Pd$_{3}$Si$_{2}$ [R$\bar{3}$m], +1.2% biaxial strain in the (0001) plane
functional: r²SCAN
remark: doubtful
strain energy E$_{s}$: 2.734 meV atom⁻¹

Mg$_{2}$C$_{3}$ [C2/m], +1.5% biaxial strain in the (100) plane
functional: LDA
strain energy E$_{s}$: 2.113 meV atom⁻¹
mean in-plane stress σ$_{∥}$ (positive = tensile): 2.145 GPa

hexagonal-diamond Ge, +2.4% biaxial strain in the (0001) plane, other dimensions held
functional: r²SCAN
remark: doubtful
strain energy E$_{s}$: 13.18 meV atom⁻¹

tetragonal SrC$_{2}$ [I4/mmm], -1.5% biaxial strain in the (001) plane
functional: PBEsol+D3(BJ)
strain energy E$_{s}$: 3.536 meV atom⁻¹
mean in-plane stress σ$_{∥}$ (positive = tensile): -2.173 GPa

InGaSSe [R3m], -3% biaxial strain in the (0001) plane
functional: rev-vdW-DF2
strain energy E$_{s}$: 15.06 meV atom⁻¹
mean in-plane stress σ$_{∥}$ (positive = tensile): -3.178 GPa

BeZnSeTe [R3m], +4.5% uniaxial strain along [1-100]
functional: GGA-PBEsol
strain energy E$_{s}$: 11.84 meV atom⁻¹
σ$_{uniaxial}$ (tensile > 0): 3.963 GPa

Rb$_{4}$ClBr$_{3}$ [Pm$\bar{3}$m], +2.4% uniaxial strain along [110], other dimensions held
functional: r²SCAN
strain energy E$_{s}$: 1.669 meV atom⁻¹
σ$_{uniaxial}$ (tensile > 0): 0.537 GPa

KTaO3 [Pm-3m], +1.2% shear strain between [001] and [110]
functional: r²SCAN
strain energy E$_{s}$: 0.616 meV atom⁻¹
τ: 1.292 GPa